Formula, Space group, System, Functional, (0001) out-of-plane strain [%]
Ge₃S₄Te₂, P3m1, (0001)-plane biaxial strain: -0.5%, r2SCAN+D3(BJ), 0.273